the gas-phase dissociative electron attachment e⁻ + InMe2Et → InMeEt + CH3⁻ was studied in CCSD(T)//ωB97X-D3(BJ) (remark: not checked against measurements), where its thermochemical threshold at 0 K equals 2.64 eV.